Relaxed structures from a DFT study of the aqueous cleavage of the Si-Si bond of Si(SiH3)F2-SiH3 (a cluster model of silicon) by water; no further explicit waters

They can include metastable forms and fragments. Learned potentials proposed many of the starting structures.

The reactants' complex (2 F, 8 H, 1 O and 3 Si atoms, singlet), relaxed in B3LYP-D4 in a continuum of water:
14
pbc="F F F"
F -0.289 -1.062 -1.871
Si -0.199 0.321 -1.013
F -0.473 1.43 -2.192
Si 2.007 0.701 -0.276
Si -2.025 0.51 0.462
O 0.294 -1.584 1.005
H 2.783 -0.563 -0.297
H 1.969 1.24 1.106
H 2.668 1.694 -1.164
H -2.671 -0.813 0.654
H -3.02 1.466 -0.09
H -1.538 1.018 1.769
H 0.961 -2.212 0.684
H -0.467 -2.145 1.222

The products' complex (2 F, 8 H, 1 O and 3 Si atoms, singlet), relaxed in B3LYP-D4 in a continuum of water:
14
pbc="F F F"
F 3.215 0.148 0.709
Si 1.617 0.237 0.533
F 1.426 0.813 -0.964
Si 0.62 -1.867 0.734
Si -1.91 0.914 -1.341
O 1.177 1.375 1.607
H -0.839 -1.68 0.912
H 0.898 -2.65 -0.493
H 1.201 -2.539 1.922
H -1.338 -0.381 -1.785
H -3.391 0.847 -1.4
H -1.424 2.005 -2.22
H -1.491 1.179 0.058
H 0.24 1.6 1.729
